First-principles data

Calculations on Ca3In2O6 (Pmc21, no. 26) with an independent-particle absorption spectrum (r2SCAN, shifted to HSE06's gap) yield a limiting solar efficiency of a film 50 nm thick of 0.0 % and a theoretical height of the onset of absorption above the band gap of 0.29 eV. With an independent-particle absorption spectrum (r2SCAN, shifted to HSE06's gap), we obtain for chalcopyrite lithium aluminum telluride a limiting solar efficiency of a film 50 nm thick of 0.3 % and a theoretical height of the onset of absorption above the band gap of 0.51 eV.